Calculated properties

Task: estimate the DFT-r2SCAN result for amorphous In-Sn oxide (In:Sn = 1:1) (remark: a learned potential made the glass).
Answer: mean In–O bond length 2.194 Å and mean Sn–O bond length 2.082 Å

Q: What does DFT-r2SCAN give for one Ar atom captured by the Ir monovacancy in IrAl [Pm-3m] (Ar coordinated by 8 Al and 6 Ir) (remark: the real crystal is probably full of vacancies, unlike this ideal one)?
A: The QTAIM atomic charge q(Ar) is -0.40 e and the Ar Bader volume is 14.5 Å^3.

Q: What does r2SCAN on HSE06 geometries give for the Sn_In-Zn_In complex in bixbyite indium sesquioxide [Ia-3] (charge +1, spin 1/2, on the In site with 6 O at a mean 2.19 Å and the In site with 6 O at a mean 2.19 Å, about C1 symmetry, nucleus: Zn with 4 O at 2.01 to 2.15 Å, part of the defect, 2.63 Å from the atom with the most spin) (remark: a lower, rearranged state exists; the sign means little, as η is near 1)?
A: The quadrupole coupling constant of ⁶⁷Zn is -9.69 MHz.

Q: What does optB88-vdW//rev-vdW-DF2 give for CoCl on Al/Co-terminated CoAl(110) in the presence of preadsorbed chlorine (6.6 × 10¹⁴ atoms/cm²) (surface cell area 0.91 nm²) (remark: the same calculation in rev-vdW-DF2 missed its lab check on clean surfaces)?
A: The energy of formation from Co(s), HCl(g) and H2(g) is 0.17 eV.

Q: What does optB88-vdW on rev-vdW-DF2 geometries give for an ordered monolayer of C6H6O (R-OH → RO* + ½ H2, R = phenyl) on unmodified aluminum (111) (4.84 × 10¹⁴ molecules/cm², 2 per cell) (remark: not checked against measurements; a thicker slab binds a little more weakly)?
A: The SAM formation energy per molecule vs the unfunctionalized surface and gas-phase precursor (negative if exothermic) is -1.69 eV.

Q: What does rev-vdW-DF2 give for the band of the bend of OH bonded to two Al and Hf (the lower in wavenumber of 2 such; one mode per cell) at the reacting site after the step O-H* + O-Hf(OH)3* → (O)2Hf(OH)2* + H2O (earlier: HfCl4 binds at O-H and loses Cl as HCl, then H2O replaces the grafted group's Cl with OH, releasing HCl (three times)) on hydroxylated α-Al2O3(0001) surface with 15.3 bridging OH groups per nm² (cell area 1.4 nm²) (remark: such values missed their lab check in r2SCAN+rVV10; the product may have lower forms)?
A: The harmonic vibrational wavenumber ν̃ is 860 cm-1.

Task: estimate the r2SCAN with semicore states result for an In atom (bonded to 6 O at 2.13 to 2.52 Å) in amorphous indium gallium zinc oxide with an atomic ratio of In:Ga:Zn = 3:2:1 (quenched, defect-free, sample ID 5) (remark: such values missed their lab check, which had only other elements; a learned potential made the glass).
Answer: ¹¹⁵In quadrupolar coupling constant C_Q -86 MHz

Task: estimate the DFT-HSE06 result for the Mg_Si-Li_i complex in quartz (silicon(IV) oxide) [P3221] (charge 0, spin 1/2, about C1 symmetry, nucleus: Si with 4 O at 1.60 to 1.63 Å, 3.73 Å from the atom with the most spin) (remark: the isotropic part lacks core polarization).
Answer: isotropic part of the ²⁹Si hyperfine tensor 2.36 MHz and A_dip(²⁹Si) (A∥ = A_iso + 2A_dip) -0.35 MHz